Calculated properties

Rb₂TbYS₄ (rubidium terbium yttrium sulfide) in P2/m by r2SCAN+rVV10 -> hole mass (along b) 0.64 m_e, hole mass (along a) 0.65 m_e, hole mass (normal to the ab plane) 4.3 m_e
PbMn<sub>3</sub>(CO<sub>3</sub>)<sub>4</sub> in R32 by r2SCAN+U -> hole mass (in the ab plane) 5.9 m_e, hole mass (along c) 3.7 m_e
SrAl<sub>2</sub>S<sub>4</sub> in Cccm by r2SCAN -> hole mass (along b) 0.62 m_e, hole mass (along a) 1.6 m_e, hole mass (along c) 1.7 m_e
ZnNiTiO(PO<sub>4</sub>)<sub>2</sub> in Pnma by r2SCAN+U -> hole mass (along b) 1.5 m_e, hole mass (along c) 18 m_e
Rb<sub>4</sub>SiO<sub>4</sub> in C2/c by r2SCAN -> hole mass (at 6° from the normal to the bc plane) 3.1 m_e, hole mass (at 6° from c) 28 m_e
CsAlSnF<sub>6</sub> in Cm by r2SCAN -> hole mass (along a) 1.6 m_e, hole mass (along b) 1.7 m_e
BiNpCl<sub>6</sub> in R-3 by r2SCAN+rVV10 -> hole mass (in the ab plane) 7.8 m_e, hole mass (along c) 16 m_e
Na<sub>2</sub>ZnCl<sub>2</sub>F<sub>2</sub> in C2/m by r2SCAN -> hole mass (along b) 0.56 m_e, hole mass (at 6° from [10−1]) 4.9 m_e, hole mass (at 26° from the normal to the ab plane) 13 m_e
Ba<sub>3</sub>CrNp<sub>2</sub>O<sub>9</sub> in P-3m1 by r2SCAN -> hole mass (in the ab plane) 4.7 m_e, hole mass (along c) 11 m_e
C4H16Cl4N2O2Pd in P21/c by r2SCAN+rVV10 -> hole mass (along c) 4.0 m_e, hole mass (along b) 5.4 m_e
CsNpTe<sub>2</sub> in P6<sub>3</sub>/mmc by r2SCAN+rVV10 -> hole mass (in the ab plane) 0.61 m_e, hole mass (along c) 3.2 m_e
Li4SrCaSi2O8 in Pbcm by r2SCAN -> hole mass (along c) 2.8 m_e, hole mass (along b) 3.8 m_e, hole mass (along a) 6.0 m_e
Hf2RuPdBi2 in I-42d by r2SCAN -> hole mass (in the ab plane) 0.46 m_e, hole mass (along c) 0.44 m_e
K<sub>2</sub>YNpTe<sub>4</sub> in P2/m by r2SCAN+rVV10 -> hole mass (at 8° from a) 1.0 m_e, hole mass (along b) 2.4 m_e, hole mass (at 8° from the normal to the ab plane) 4.8 m_e
Ti<sub>2</sub>NiPdSn<sub>2</sub> in Pm by r2SCAN -> hole mass (along b) 1.1 m_e, hole mass (along a) 1.5 m_e, hole mass (normal to the ab plane) 7.4 m_e
MgFeF<sub>4</sub> in C2/c by r2SCAN+U -> hole mass (at 21° from [101]) 47 m_e
Cs<sub>2</sub>AgCuF<sub>6</sub> in I4/mmm by r2SCAN -> hole mass (in the ab plane) 1.8 m_e, hole mass (along c) 0.94 m_e
orthorhombic Tl<sub>2</sub>Cd<sub>2</sub>(SO<sub>4</sub>)<sub>3</sub> by r2SCAN -> hole mass (along c) 12 m_e, hole mass (along a) 13 m_e, hole mass (along b) 16 m_e
K2TbTmTe4 in P2/m by r2SCAN+rVV10 -> hole mass (along a) 0.37 m_e, hole mass (along b) 0.37 m_e, hole mass (normal to the ab plane) 2.3 m_e
ScTc2O8Cl in P-3m1 by r2SCAN -> hole mass (in the ab plane) 5.5 m_e, hole mass (along c) 27 m_e
ReP2O7 in P21 by r2SCAN -> hole mass (at 20° from a) 5.9 m_e, hole mass (along b) 7.9 m_e, hole mass (at 20° from the normal to the ab plane) 20 m_e
CsErZnSe<sub>3</sub> in Cmcm by r2SCAN+rVV10 -> hole mass (along a) 0.26 m_e, hole mass (along c) 1.9 m_e, hole mass (along b) 4.6 m_e
K<sub>2</sub>Pu<sub>2</sub>HfSe<sub>6</sub> in C2/m by r2SCAN+rVV10 -> hole mass (along a) 28 m_e
K<sub>2</sub>HAsO<sub>4</sub>·6H<sub>2</sub>O in Cc by r2SCAN -> hole mass (along a) 21 m_e, hole mass (along b) 28 m_e